{"compound": "amorphous SiO₂ with a surface OH density of 4.1 nm⁻²", "system": "band of the Si-O stretch of OH bonded to Si (the 2nd highest in wavenumber of 3 such; 2 modes per cell) at the reacting site before the step O-H* + O-SiMe2(NMe2)* → (O)2SiMe2* + HNMe2 (earlier: SiMe2(NMe2)2 binds at O-H and loses NMe2 as HNMe2), in-plane cell area of 1.5 nm²", "method": "r2SCAN+rVV10", "remark": "such values missed their lab check in r2SCAN+rVV10; one small patch, and a learned potential made the glass", "harmonic wavenumber (intensity-weighted mean) [cm-1]": 994, "harmonic wavenumber with D in place of H [cm-1]": 1000}